{"formula": "low-density amorphous InGaZnO₄ (5.53 g/cm³)", "case": "Ga atom (neighbours O at 1.78, 1.89 and 1.90 Å; H at 1.58 Å; nearest metal Zn at 3.07 Å; 1.58 Å from the defect) at an O vacancy holding one H (charge -1; as H on metal; the missing O was bonded to 1 In, 2 Ga and 1 Zn; nearest metals Ga at 1.8 Å, In at 2.5 Å, Ga at 2.5 Å, Zn at 2.7 Å and Zn at 2.9 Å)", "xc": "LAK on r2SCAN geometries", "remark": "such values missed their lab check; a learned potential made the glass; it may ionize in a larger cell; metals trap two of the electrons, and in HSE06 such forms are almost never as stable as charge +1; includes a lasting rearrangement of the glass", "nuclear quadrupole coupling constant C_Q of ⁷¹Ga [MHz]": -25.3, "EFG asymmetry parameter η": 0.35}